{"formula": "gas-phase DEA channel Rh(CO)(NH3) + e⁻ → Rh(NH3)⁻ + CO", "xc": "ωB97M-V//ωB97X-D3(BJ)", "remark": "not checked against measurements", "thermochemical threshold at 0 K [eV]": 2.37}
{"formula": "dissociative electron attachment to gas-phase CH3CHF yielding H⁻ and C2H3F", "case": "parent molecule: 1-fluoroethyl radical", "xc": "CCSD(T)//ωB97X-D3(BJ)", "remark": "not checked against measurements", "thermochemical threshold at 0 K [eV]": 0.78}